Computed values

CH3* on Ir(111) bearing 2.5 pre-adsorbed N,N′-dimethylacetamidinate (Me-amd) ligands per nm², 1.61 nm² cell, Me-amd: N,N'-dimethylacetamidinate; rev-vdW-DF2 (remark: this method missed its lab check on clean surfaces; the clean surface's cell may differ in width); weakening of adsorption relative to the clean surface (positive if weaker): 0.03 eV